r2SCAN+rVV10 predicts that a top Cr atom (originally bonded to 5 F) carrying 2 hfac (the surface has 2 F fewer) on CrF<sub>3</sub>(01-12) (5-fold-coordinated site) (1.27 nm² cell) (remark: a state may be metastable) has a q<sub>Bader</sub>(Cr) of 2.06 e, a total net charge on the ligands (Bader) of -1.26 e, an outward atomic displacement of Cr of 0.20 Å, a minimum Cr-surface bond length of 1.88 Å and a number of surface atoms still bonded to the Cr atom of 4.

r2SCAN gives Cr on the Al site in InAl<sub>3</sub>As<sub>4</sub> (space group P-43m, No. 215) (an ordered alloy) a Bader charge on Cr for defect charge state q = +1 of 1.05 e, a Bader charge on Cr for defect charge state q = 0 of 1.03 e, a Bader charge on Cr for defect charge state q = -1 of 0.95 e and a Bader charge on Cr for defect charge state q = -2 of 0.75 e.